DFT results

| Formula | Space group | Method | Log moment slope with log volume | Hydrostatic bulk modulus [GPa] |
|---|---|---|---|---|
| FeNbNi2 | #139 | r²SCAN | 1.13 | 200 |
| Al3CrGe2Y3 | #189 | r²SCAN | 0.83 | 86.3 |
| Zr2VB6 | P6/mmm | r²SCAN | 2.63 | 241 |
| Gd2Pd2Cd | P4/mbm | r²SCAN | 0.03 | 84.9 |
| Ca6IrPdSr2 | #225 | r²SCAN | -1.03 | 27.5 |
| GaMn2Ti5 | #139 | r²SCAN | 5.19 | 123 |
| Hf2IrMn3 | #166 | r²SCAN | 1.40 | 138 |
| CrCo7 | P-6m2 | r²SCAN | 0.95 | 200 |
| Mn2Ni2IrPtAl2 | P-4m2 | r²SCAN | 0.45 | 186 |
| Fe3NiPt2 | #12 | r²SCAN | 0.45 | 203 |
| Ir4RhY5 | #123 | r²SCAN | 3.70 | 133 |
| YMnSi | Pnma | r²SCAN | 0.66 | 82.7 |
| FeO7S | #2 | r²SCAN+rVV10 | 0.05 | 14.9 |
| In4Zr5 | #193 | r²SCAN | 5.89 | 98.4 |
| Ti2Zn | Cmcm | r²SCAN | 3.95 | 109 |
| Ce2InPd2 | #127 | r²SCAN | 1.34 | 75.7 |
| FeO7SbSr3 | #107 | r²SCAN+U | 0.07 | 116 |
| MnRh4TiZn2 | #123 | r²SCAN | 0.57 | 197 |
| CrRh2Sn | #139 | r²SCAN | 0.85 | 187 |
| MgSr12Zn6 | #204 | r²SCAN | -0.62 | 17.9 |
| CaLa2Rh | #166 | r²SCAN | -4.30 | 21.9 |
| HfSn4V6 | #166 | r²SCAN | 7.57 | 116 |
| CrFe8 | I4/mmm | r²SCAN | 0.80 | 163 |
| CoPtV6 | #200 | r²SCAN | 5.06 | 223 |